Computed values

Q: What does optB86b-vdW give for B2C2Y (101) [I4/mcm, No. 140] (12.7-Å-thick slab)?
A: The density of states within about 0.2 eV of the Fermi energy is 0.161 states/eV per atom.

Task: estimate the PET-MAD-S 1.6 (machine-learned potential) result for the (001) surface of Au8In2Ge [Immm] (17.7 Å film).
Answer: E_surf 0.89 J m⁻²